DFT results

According to phonons alone in r2SCAN, at 300 K, TbNiC₂ (Amm2, no. 38) has an electronic mean free path ℓ at T = 300 K calculated with r²SCAN of 4.1 nm.
At the phonons alone in r2SCAN, at 300 K level, LiNiGa₂ (Fm3̄m, no. 225) shows an electronic mean free path ℓ at T = 300 K calculated with r²SCAN of 14.4 nm.